Simulation summary

## (100) MgPt2Sn3 surface (space group P-4m2, tetragonal)
DFT (r2SCAN) results
surface energy: 0.90 J/m²

## (311) Hf3Zn3N surface (space group Fd-3m, cubic)
DFT (r2SCAN) results
surface energy: 2.06 J/m²

## (112) Cu2Au5In surface (space group I4/mmm, tetragonal)
DFT (r2SCAN) results
surface energy: 0.94 J/m²

## (12-2) Mg6Cd6Sn12BiP23 surface (space group P1, triclinic)
DFT (r2SCAN) results
remark: may be polar
surface energy: 0.78 J/m²

## BiHf7Si7BO32 (space group Pmm2), (100) surface
r2SCAN+rVV10 results
surface energy: 1.31 J/m²

## (312) Sr3Be2ZnSi3 surface (space group Cmcm, orthorhombic)
DFT (r2SCAN) results
surface energy: 0.96 J/m²

## (110) LiPtIn2 surface (space group Fm-3m, cubic)
r2SCAN+rVV10 results
surface energy: 0.95 J/m²

## (114) Mg3Rh2Cu2CdSb4 surface (space group P-4m2, tetragonal)
r2SCAN+rVV10 results
surface energy: 1.12 J/m²